Task: estimate the r²SCAN result for CaPbPd (space group P6̄2m).
Answer: formation energy per atom -0.69 eV atom⁻¹

Q: What does r²SCAN give for AsNPtTh (space group P4/nmm)?
A: The density is 11.57 g/cm³, the signed distance to the hull of all other phases (positive above) is 146 meV per atom, the cohesion energy is 5.96 eV atom⁻¹ and the total DOS at the Fermi energy is 0.28 per eV per atom.